Simulation summary

* rhombohedral Sc8C3OS4 [No. 166]: r²SCAN+rVV10 bulk modulus K 136 GPa